Simulation summary

We ran SevenNet-0 (machine-learned potential) on LaCa [P4/mmm] (remark: without LO-TO splitting) and found that its highest phonon wavenumber at q = 0 (without LO–TO splitting) is 104 cm⁻¹.
When Ga2S2Te [I41md, no. 109] is calculated with DFT-PBE, the average volume per atom is 27.0 Å3/atom.